First-principles data

HSE06 on r²SCAN+rVV10 geometries predicts that an unsupported (101) nanosheet comprising 7 cationic layers of orthorhombic Pca21-Hf0.5Zr0.5O2 (adsorbate-free, polar along c, Hf and Zr ordered in alternate layers) (remark: not checked against measurements; includes the effect of the field from its faces' net charge) has a slab energy in excess of the bulk crystal divided by the total area of both surfaces of 1.777 J/m² and an energy with respect to the bulk monoclinic (P21/c) phase of 649.5 meV per cation. r²SCAN+rVV10 predicts that a freestanding GeO2 thin film with (001) surfaces and 2 cation layers derived from the orthorhombic α-PbO2-type structure (Pbcn) (pristine surface, indexed using lattice parameters 4.3, 5.3 and 4.8 Å) (remark: not checked against measurements; the film left that phase as it relaxed, and what it became depends on the search) has a slab energy in excess of the bulk crystal divided by the total area of both surfaces of 1.283 J/m², a formation energy from the bulk rutile polymorph (P42/mnm) of 1017.2 meV per cation and an absolute vacuum-level difference between the two surfaces of 0.00 eV. r²SCAN on r²SCAN+rVV10 geometries predicts that an unsupported (011) nanosheet comprising 8 cationic layers of orthorhombic Pca21-HfO2 (polar c axis, 1 O replaced with F (2 F per O) on each face of a 37 Å² surface cell) (remark: not checked against measurements; includes the effect of the field from its faces' net charge; it may have no barrier to the lower form; only metastable) has a surface excess energy per unit area, averaged over the top and bottom surfaces and referenced to the crystal and free HF and H2O at 0 K of 0.566 J/m² and an energy with respect to the bulk monoclinic (P21/c) phase and isolated HF and H2O molecules at 0 K of 225.7 meV per cation. one-shot HSE06 on r²SCAN+rVV10 orbitals and geometries gives an unsupported (111) nanosheet comprising 5 cationic layers of orthorhombic Pca21-ZrO2 (polar c axis, 4 O replaced with F (2 F per O) on each face of a 46 Å² surface cell) (remark: not checked against measurements; includes the effect of the field from its faces' net charge) a surface excess energy per unit area, averaged over the top and bottom surfaces and referenced to the crystal and free HF and H2O at 0 K of -0.813 J/m², an energy with respect to the bulk monoclinic (P21/c) phase and isolated HF and H2O molecules at 0 K of -169.8 meV per cation and a ΔE per O → 2 F exchange vs. the bare slab (HF in, H2O out, negative if favorable) of -1.470 eV.